First-principles data

Calculations on Ca7La2Os [P-6m2, #187] with r2SCAN yield a density of 3.04 g/cm³ and a cohesive energy of 3.02 eV/atom.